crystal  case  functional  Bader atomic charge of the Ru atom taking part in the reaction, at the transition state [e]  Bader atomic charge of the C atom taking part in the reaction, at the transition state [e]  Bader atomic charge of the H atom taking part in the reaction, at the transition state [e]
bare Ru(0001)  reaction Et2S → C4H9S* + H* (by C-H scission; Et2S = diethyl sulfide), 1.01 nm² cell  r2SCAN+rVV10  0.07  -0.22  -0.01